| compound | space group | method | remark | result |
|---|---|---|---|---|
| CsErI$_{6}$Sn | P312, #149 | r²SCAN+rVV10 | 4f levels left out | theoretical smallest direct gap 3.07 eV; theoretical band gap with SOC 2.80 eV; theoretical spin-orbit-corrected direct band-gap energy 2.80 eV |
| Bi$_{2}$Cu$_{2}$O$_{4}$PuS$_{2}$ | I4/mmm, #139 | r²SCAN | - | ΔH$_{f}$ -1.52 eV atom⁻¹ |
| Ru$_{5}$Ta | Cmmm, #65 | r²SCAN | - | unscreened plasma energy of the conduction electrons 5.89 eV; lowest bare plasma energy over all polarisations 5.03 eV; first (lowest) plasmon energy 10.36 eV; plasmonic figure of merit −ε′/ε″ at 633 nm 0.15; solar absorptance of an opaque sample 29 %; daylight transmission at 10 nm thickness 10 % |
| FeSnF6·6H2O | R-3 | r²SCAN+U+rVV10 | - | ΔH$_{f}$ -1.59 eV atom⁻¹ |